Computed values

otherwise H-terminated Ge(110), band of the scissor of SiH2 bonded to C and Ge (one mode per cell) at the reacting site after the step SiH3CH3(g) → SiH2CH3* + H* (at two bonded surface atoms (bare Ge and bare Ge)), supercell cross-section 1.4 nm²; DFT (PBEsol) (remark: not checked against measurements; the product may have lower forms); infrared band strength per cell for out-of-plane polarisation 2.6 km/mol